First-principles data

[DFT-PBEsol] ScGa₃O₆ in R3, No. 146: E_f = -2.35 eV/atom